DFT results

Crystal  Space group  Functional  Maximum local spin moment [Bohr magnetons]
CaHfO<sub>8</sub>V<sub>2</sub>  I-4m2  r²SCAN  0.000
Co2Sb2O7  Fd-3m  PBE+U  2.770